Sr2RhAuN (space group P4/mmm), As substituting for N, 1 in 6 / r²SCAN / DOS near EF (about ±0.4 eV): 0.376 states/eV per atom
TiCo2Pt (space group P4/mmm) / r²SCAN+rVV10 / DOS near EF (about ±0.4 eV): 0.764 states/eV per atom
Zr2TiIr2In3 (space group Amm2) / HSE12s / DOS near EF (about ±0.4 eV): 0.271 states/eV per atom
HfNi4Al3 intermetallic (space group R-3m), gallium atom occupying an aluminum lattice site (8-fold site), 1 out of 12 / GGA-PBEsol / DOS near EF (about ±0.4 eV): 0.526 states/eV per atom
FeRh2Pt intermetallic (space group P4/mmm) / r²SCAN / DOS near EF (about ±0.4 eV): 0.722 states/eV per atom / near-EF spin polarization: 7.83 % / highest spin magnetic moment among all atomic sites: 3.449 μB
FeCoHfSi2 (space group I-4m2), neutral Si-on-Co antisite, 25-atom cell / LDA / DOS near EF (about ±0.4 eV): 0.572 states/eV per atom
strontium palladium silicide (SrPd3Si) (space group C2/m), silver atom occupying a palladium lattice site (12-fold site), 1 out of 18 / r²SCAN+SOC / DOS near EF (about ±0.4 eV): 0.396 states/eV per atom
nickel carbide (space group R-3c) / AM05 / DOS near EF (about ±0.4 eV): 0.623 states/eV per atom
NiHfAs2 (space group Pnma) / TASK / DOS near EF (about ±0.4 eV): 0.427 states/eV per atom
ZrTe3 (space group P21/m), Br substituting for Te (site 3 of 3), 1 in 24 / r²SCAN+D3(BJ) (remark: doubtful) / DOS near EF (about ±0.4 eV): 0.243 states/eV per atom
hafnium zirconium titanium nitride (Hf3Zr4TiN8) (space group P3m1) / optB86b-vdW / DOS near EF (about ±0.4 eV): 0.283 states/eV per atom
barium yttrium hafnium oxide (Ba3YHf2O9) (space group P-3m1), potassium atom occupying a barium lattice site (site 1 of 2), dopant: K, 16.7% / r²SCAN / DOS near EF (about ±0.4 eV): 0.759 states/eV per atom